Simulation summary

an O vacancy holding two H in amorphous In-Ga oxide (In:Ga = 1:2) (avg. over sites) was studied in HISS (remark: a learned potential made the glass; not checked against measurements), where its transition level ε(+2/0) measured down from the CBM equals 0.02 eV and its energy separation E$_{C}$ − E$_{T}$ for the +2/0 transition, each charge state having made any downhill hop equals 0.06 eV. cerium-doped tetragonal-phase Hf$_{0.5}$Zr$_{0.5}$O$_{2}$ (P42/nmc), doping level 12.5% of cation sites (in-plane lattice fixed to the polar phase's (111) plane at -2% biaxial strain, most stable orientation of this phase, one Hf$_{14}$Zr$_{14}$Ce$_{4}$O$_{64}$ special quasirandom structure) was studied in LDA (remark: the same calculation in r2SCAN+rVV10 missed its lab check), where its mean static dielectric constant at fixed strain equals 44.2, its static ε^S$_{33}$ in the film frame, fourfold axis at ~55° to the film normal equals 62.5, its minimum principal value of the static relative permittivity tensor at fixed strain equals 23.9, its middle principal static relative permittivity at fixed strain equals 33.7 and its largest principal static relative permittivity ε^S equals 75.0. Within r2SCAN+rVV10, a free-standing (111) slab of polar orthorhombic (Pca21) HfO$_{2}$ with 8 cation layers (bulk P along [001], 4 surface oxygen per face per 45 Å² cell replaced, each by 2 fluorine atoms) (remark: not checked against measurements) is found to have an average metal–oxygen bond distance for O bonded to 3 cations at the negatively poled surface of 2.06 Å and a mean net atomic charge from Bader analysis for oxygen bonded to 3 cations on the face at the negative end of the polarisation of -1.28 e. the gas-phase reaction SiMe(NH2)3 → Si(NH2)3 + Me was studied in PBE0-D3(BJ), where its Si-L bond length in the reactant (L = leaving ligand, bound through C) equals 1.867 Å, its cumulative Wiberg-Mayer bond order of the leaving ligand to the remaining fragment equals 0.82, its relaxed bond stiffness (inverse compliance) of the bond being cleaved equals 290 N/m, its net charge on the dissociating ligand in the undissociated reactant from Bader analysis equals -0.72 e and its vertical electronic dissociation energy (unrelaxed fragments) equals 433 kJ/mol. interstitial H in the near-interface region of a pseudomorphic Al$_{0.25}$Ga$_{0.75}$N/GaN(0001) heterostructure (2.5 Å into the Al0.25Ga0.75N from interface 1, the Ga face, (0001), of GaN against Al0.25Ga0.75N, bonded to 1 N at charge +1, bonded to 3 Ga at charge -1) was studied in HSE (remark: one site in one model; this method missed its lab check; includes rebonding), where its mass-weighted displacement ΔQ between charge states +1 and -1 equals 7.2 amu^½ Å. Within RPBE//r2SCAN+rVV10, the etch step *Ir + *OH + HCl(g) → *Ir-Cl + H2O(g) (HCl turning OH into H2O; once the site has reacted with 1 HCl) on Ir(111), with a quarter layer of O in fcc hollows (2×2) (1.02 nm² cell) (remark: not checked against measurements) is found to have an E$_{rxn}$, isolated reactants to isolated products of -0.91 eV, an E$_{rxn}$ at the best site found, isolated reactants to isolated products of -0.90 eV and a ΔE from separated reactants to adsorbed products, prior to desorption of -1.21 eV. The reaction Si-H* + MoCl5 → Si-MoCl4* + HCl at a full inhibitor layer of butylphosphonic acid (bound by BuPO3H2 + H* → PC4H10O3* + H2; 5.1 per nm²), less one molecule per cell, on Si(100)-(2×1) with H-Si-Si-H surface dimers (one H per dimer atom) (supercell area of 1.18 nm²) was studied in r2SCAN+rVV10 (remark: not checked against measurements), where its reaction energy to the adsorbed products, relative to the separated reactants equals 2.17 eV. The reaction C4H12NSi* + NH3 → C4H14N2Si + H* at a full inhibitor layer of bis(dimethylamino)dimethylsilane (bound by SiMe2(NMe2)2 + H* → SiC4H12N* + C2H7N; 2.1 per nm²) on OH-terminated amorphous SiO$_{2}$ (4.1 OH nm⁻²) (supercell area of 1.45 nm²) was studied in r2SCAN+rVV10 (remark: one patch of a glass that a learned potential made; the slab has a lower form), where its d$_{TS}$(Si–N) of the bond formed in the reaction equals 1.93 Å, its d$_{TS}$(H–O) of the bond formed in the reaction equals 1.96 Å, its d$_{TS}$(N–H) of the bond cleaved in the reaction equals 1.02 Å, its d$_{TS}$(Si–O) of the bond cleaved in the reaction equals 2.26 Å, its TS imaginary frequency (lower bound) equals 101 cm⁻¹ and its ΔZPE‡ relative to the separated reactants equals 0.14 eV. a free-standing (112) film of 8 cation layers cut from tetragonal (P42/nmc) Hf0.5Zr0.5O2 (indexed on a 3.6 × 3.6 × 5.2 Å cell, Hf and Zr in alternate planes, at +1.5% biaxial strain, bare) was studied in one-shot HSE06 on r2SCAN+rVV10 orbitals and geometries (remark: not checked against measurements; it may have no barrier to the lower form; only metastable; the k-mesh can miss a band edge), where its ionization energy averaged over both surfaces equals 7.01 eV, its electron affinity χ (two-surface average) equals 1.96 eV and its theoretical VBM–CBM gap (counting any surface states) equals 5.06 eV. The reaction Si2H6(g) → Si2H5* + H* (dissociative adsorption) at the two atoms of one dimer (bare Si and bare Si) on clean silicon (001) 2×1 surface with one phosphorus atom in the nearest like top-layer site not bonded to the site (surface supercell of 2.36 nm²) was studied in transition-state theory on rev-vdW-DF2//r2SCAN+rVV10 (remark: r2SCAN+rVV10 missed its lab check on barriers), where its log10 of the reaction rate per free site in s⁻¹ from the gas at 1 Torr and 400 °C equals 3.1, its log10 of the reaction rate per free site in s⁻¹ from the gas at 1 Torr and 600 °C equals 2.7, its log10 of the reaction rate per free site in s⁻¹ from the gas at 1 Torr and 800 °C equals 2.5, its log10 of the reaction rate per free site in s⁻¹ from the gas at 1 Torr and 1000 °C equals 2.3, its log10[k(400 °C)/s⁻¹], starting from the adsorbed state equals 9.4 and its log10[k(600 °C)/s⁻¹], starting from the adsorbed state equals 9.9. the isolated neutral Ni–As diatomic system (lowest electronic state identified) was studied in scalar-relativistic r2SCAN, where its HOMO energy at 1.2 Å equals -5.18 eV, its HOMO energy at 1.3 Å equals -5.01 eV, its HOMO energy at 1.4 Å equals -4.87 eV, its HOMO energy at 1.5 Å equals -4.81 eV, its HOMO energy at 1.6 Å equals -4.79 eV and its HOMO energy at 1.8 Å equals -4.81 eV. Within r²SCAN, polar orthorhombic HfO$_{2}$ (space group Pca2_1) with 6.25% of the cations replaced by Ba and 6.25% by Mo (cell and ions relaxed to zero stress, single Hf$_{28}$Ba$_{2}$Mo$_{2}$O$_{64}$ SQS cell) is found to have a mean static dielectric constant at fixed strain of 31.1, a static dielectric constant for E ∥ a (long axis), clamped cell of 22.1, a low-frequency dielectric constant along [010], clamped cell of 34.1 and a polar-axis (c) static dielectric constant, strain-clamped of 37.2. The reaction 1/2 O2(g) → O(surface) on 4H-SiC(0001), with one H on each top Si atom, after adsorbing 12.2 O per nm² (0.98 nm² cell) was studied in r2SCAN+rVV10 (remark: this method missed its lab check on metals; a rebuilt layer, which a real surface needn't reach; on the hexagonally stacked one of this polytype's two terraces), where its mean energy of reaction for building up this coverage from zero equals -4.51 eV and its average reaction energy from 6.1 per nm² to this coverage equals -5.15 eV. gaseous WF6(SMe2) (name: (dimethyl sulfide)hexafluorotungsten) was studied in ωB97M-V//ωB97X-D3(BJ) (remark: not checked against measurements), where its vertical IE equals 10.49 eV, its adiabatic ionisation energy (cation relaxes to weakly associated fragments) equals 8.48 eV, its electron affinity (vertical) equals 1.90 eV and its EA (adiabatic, anion made up of loosely associated fragments) equals 3.33 eV. Within harmonic transition-state theory on RPBE//rev-vdW-DF2, the reaction Nb(CO)2* → Nb(CO)* + CO* on Si-terminated NbSi2(10-12) (remark: the surface itself rearranges; the barrier may be too low, as DFT didn't follow the whole path) is found to have a log10 k$_{b}$ (s⁻¹ per site, unit coverages) at 300 °C of 9.9. Within scalar-relativistic r2SCAN, the isolated neutral I–Hf diatomic system (lowest-energy electronic solution found, interaction potential in units of the bare nucleus–nucleus Coulomb energy) (remark: not checked against measurements) is found to have a Coulomb screening function at an internuclear distance of 0.9 Å of 0.00754 and a Coulomb screening function at an internuclear distance of 1 Å of 0.00540.